r2SCAN+SOC gives orthorhombic Ag$_{3}$SF$_{2}$(0 1 0) surface (space group Immm) (9.8 Å thick film) a density of states N(E) averaged over approximately E$_{F}$ ± 0.2 eV of 0.272 states/eV per atom.